formula  space group  method  result
perovskite-type Sc3InB  -  r2SCAN meta-GGA  bulk modulus B0 83 GPa
RbV2S2F  P4/mmm, #123  r2SCAN+rVV10  maximum on-site magnetic moment 1.99 Bohr magnetons; magnetization 0.00 T; energy by which FM order is favored over the best competing order -396 meV per magnetic atom